Calculations on CsSnF3 (R3c) with LAK yield an electron effective mass of 0.69 m_e. With GFN1-xTB (tight binding), we obtain for BN (#42) (+4.5% shear strain between [100] and [010]) an electron effective mass of 0.93 m_e. With r²SCAN, we obtain for SrZnTi₂N₄ (#99) an electron effective mass of 0.45 m_e. Calculations on CsCrTe2 (R3m) (-0.5% biaxial strain in the (0001) plane) with r²SCAN yield an electron effective mass of 0.36 m_e. With LDA, we obtain for C₁₆H₁₁IO (#1) (at 1 GPa) an electron effective mass of 2.49 m_e. Calculations on YTaN₂O (#26) (at 10 GPa) with HSE06 yield an electron effective mass of 1.22 m_e. Calculations on BaB2GeO6 (R-3) with LDA yield an electron effective mass of 1.22 m_e. With r²SCAN, we obtain for TlGaO2 (Ima2) an electron effective mass of 0.50 m_e. Calculations on Rb₂CsNbO₄ (#39) with vdW-DF2 yield an electron effective mass of 0.55 m_e. With TM, we obtain for LuLiSSe (#12) an electron effective mass of 0.61 m_e. Calculations on Ge₃NO₄F₃ (#146) with r2SCAN+rVV10 yield an electron effective mass of 1.62 m_e. Calculations on Al₅P₂Sb₃ (#44) with PBEsol yield an electron effective mass of 0.35 m_e. Calculations on NaLiZnO₂ (#156) (-2.4% uniaxial strain along [0001]) with HSEsol yield an electron effective mass of 0.32 m_e. Calculations on C₆H₂Cl₂O₄ (#14) (at 3 GPa) with r²SCAN yield an electron effective mass of 2.69 m_e. Calculations on CTe₂ (#136) with HSE06+D3 (remark: doubtful) yield an electron effective mass of 0.74 m_e. Calculations on KLiCdSe₂ (#12) with LDA yield an electron effective mass of 0.19 m_e. With r²SCAN, we obtain for Al₂Se₃ (#33) (+1.6% uniaxial strain along [100]) (remark: doubtful) an electron effective mass of 0.17 m_e. With PBEsol, we obtain for wurtzite-stannite Cu₂ZnGeS₄ (-1.6% uniaxial strain along [010]) an electron effective mass of 0.13 m_e. Calculations on PbHg₃SeTe₃ (#25) with PBEsol+D3(BJ) yield an electron effective mass of 0.19 m_e. Calculations on AtBr₂F (#36) with r2SCAN+D3(BJ) yield an electron effective mass of 1.02 m_e. Calculations on PbMg2O3 (Immm) with TM yield an electron effective mass of 0.30 m_e. Calculations on BaSiP₂O₈ (#12) with PBEsol yield an electron effective mass of 0.50 m_e. With PBEsol, we obtain for TiMnO₄ (#14) (+2% biaxial strain in the (001) plane) an electron effective mass of 0.59 m_e. Calculations on NiPtO₄ (#164) (-2% uniaxial strain along [0001]) with HSE06 yield an electron effective mass of 1.10 m_e.